* CdZn4Se5 (R3m), -1.5% biaxial strain parallel to (0001): vdW-DF2 cell volume per atom 27 Å3/atom
* Cu2ZrP2 (P-3m1): DFT-PBEsol cell volume per atom 15 Å3/atom